Calculated properties

Formula; Functional; Remark; Bond dissociation energy (BDE) at 0 K [eV]
vapor-phase FeBr2(CO)2 splitting into neutral FeBr2(CO) and CO fragments; PBE0-D3(BJ)//ωB97X-D3(BJ); not checked against measurements; 0.64
splitting of a free SnOI2 molecule into neutral SnI2 and O fragments; CCSD(T)//ωB97X-D3(BJ); not checked against measurements; 2.68